First-principles data

- Cu2ZnSi2 (C2/m), +2% biaxial strain in the (001) plane, other dimensions held: DFT-PBEsol D(E) averaged from about 0.2 eV below to about 0.2 eV above EF 0.305 states/eV per atom, energy relative to the unstrained structure 8.021 meV per atom, avg. in-plane stress (+ = tension) 4.323 GPa
- Sr3C (Cmme, No. 67), at 1 GPa: CHGNet 0.3.0 (machine-learned potential) volume per atom 33.8 Å^3/atom
- ordered MoReS3.5Te0.5 (Pm, No. 6): rVV10 (remark: without LO-TO splitting) top zone-centre optical mode 382 1/cm
- Pb3Hg2S4Te (R3m, No. 160), at 4 GPa: TM D(E) averaged from about 0.2 eV below to about 0.2 eV above EF 0.070 states/eV per atom
- PdPtS4 (Pca21, No. 29), on the lattice of PdPtSe4: DFT-r2SCAN average nearest-neighbor distance 2.184 Å, average of the 4 shortest interatomic distances from the S site 2.501 Å
- CoNiMn2 (P-6m2, No. 187): DFT-r2SCAN (remark: doubtful: two programs disagree under PBEsol) D(E) averaged from about 0.2 eV below to about 0.2 eV above EF 1.378 states/eV per atom
- Sr4AuCu3 (Pmm2, No. 25): MACE-MPA-0 (machine-learned potential) volume per atom 29.2 Å^3/atom
- InGa6As7 (R3m, No. 160): vdW-DF-cx (remark: doubtful: the gap is so narrow that the bands may be crossed or inverted) theoretical direct gap Eg,dir 0.085 eV
- Hf2FeIr3 (Cmmm, No. 65), -0.75% uniaxial strain along [001]: N12 D(E) averaged from about 0.2 eV below to about 0.2 eV above EF 0.735 states/eV per atom, spin polarization ratio near the Fermi energy -35.92 %, largest atomic spin magnetic moment 1.917 μ_B, energy relative to the unstrained structure 0.487 meV per atom, uniaxial stress (tension positive) -1.302 GPa
- SrPd5Ga2 (Immm, No. 71): DFT-PBEsol D(E) averaged from about 0.2 eV below to about 0.2 eV above EF 0.300 states/eV per atom
- elemental silver (Im-3m, No. 229), at 2 GPa: TM D(E) averaged from about 0.2 eV below to about 0.2 eV above EF 0.280 states/eV per atom, Fermi-surface average of vF 13.64 10⁵ m/s
- PdPt5 (C2/m, No. 12), -0.75% uniaxial strain along [010]: CHGNet 0.3.0 (machine-learned potential) volume per atom 15.6 Å^3/atom
- Mg2Zr2PdAuIn2 (P-4m2): DFT-r2SCAN heat of formation -0.44 eV atom⁻¹
- NaCu3ZrSe2S2 (Cmm2): DFT-PBEsol heat of formation -0.74 eV atom⁻¹
- RbCrSnSe4 (P1, No. 1), P1 order with 67% unlike pairs: LDA+U largest atomic spin magnetic moment 3.325 μ_B
- SrHg2Sn2 (P21/m, No. 11): OFR2 D(E) averaged from about 0.2 eV below to about 0.2 eV above EF 0.207 states/eV per atom
- HfRu5Al4 (P4/mmm, No. 123), at 5 GPa: DFT (LDA) D(E) averaged from about 0.2 eV below to about 0.2 eV above EF 0.776 states/eV per atom
- Mg2LaRh (Cmcm): PET-MAD-S 1.6 (machine-learned potential) Hill-averaged shear modulus GH 25.44 GPa, isotropic Young's modulus in the Voigt–Reuss–Hill (VRH) scheme 65.05 GPa, Poisson's ratio νH in the Hill approximation 0.279, longitudinal wave speed cL in a polycrystal 3.954 km s⁻¹, shear sound speed (polycrystalline) 2.191 km s⁻¹, θD from elastic constants 256.4 K
- Co4PtNi4 (I4/mmm, No. 139), +2.4% uniaxial strain along [100]: DFT-r2SCAN volume per atom 11.3 Å^3/atom
- rhombohedral Bi2Te3 (R-3m), +2.4% uniaxial strain along [0001], other dimensions held: HISS theoretical direct gap Eg,dir 1.130 eV, harmonic mean of the directional hole effective masses 0.269 m_0; vs expt.: unstrained Bi2Te3 (R-3m): smallest direct gap = 0.18 eV, hole mass = 0.21 m_e (300 K)
- CsKS (Pnma): MS-PBEl volume per atom 37.5 Å^3/atom
- PdS6Br2 (P-1, No. 2): DFT-HSE06 theoretical direct gap Eg,dir 1.956 eV
- Hf2Rh6C (Fm-3m, No. 225): vdW-DF3-opt2 D(E) averaged from about 0.2 eV below to about 0.2 eV above EF 0.676 states/eV per atom
- ordered In0.5Ga1.5AsBi (Pmm2, No. 25), on the lattice of InGa3As2Sb2: DFT-r2SCAN average nearest-neighbor distance 2.548 Å, average of the 4 shortest interatomic distances from the Bi site 2.694 Å